HSE06 run on Al2Ga5N8Sc [Cm], Ga-site Fe (Fe_Ga) (site 5 of 5), 1 in every 10 substituted finished: theoretical widest gap in the density of states around E_F = 3.140 eV, theoretical energy gap between occupied and unoccupied states = 3.140 eV, total spin magnetic moment of the cell = 5 μ_B, highest spin moment of any atom = 3.907 μ_B